With r²SCAN, we obtain for the 18 In atoms in amorphous phase of In-Ga-Zn-O with 1:2:1 cation stoichiometry (defect-free, quenched sample 8) (remark: not checked against measurements; a learned potential made the glass) a width (standard deviation) of the distribution of initial-state 1s shifts over indium atoms of 0.30 eV, a lowest In 1s binding energy relative to the mean over In atoms (initial state) of -0.43 eV and a largest upward shift of the In 1s core-level binding energy from its site-averaged value (initial-state model) of 0.61 eV.